First-principles data

Q: What does r2SCAN give for HfIrAl (Cmcm)?
A: The states at the Fermi level is 0.42 per eV per atom.

Task: estimate the r2SCAN result for TiAgZn2 (P4/mmm).
Answer: states at the Fermi level 0.37 per eV per atom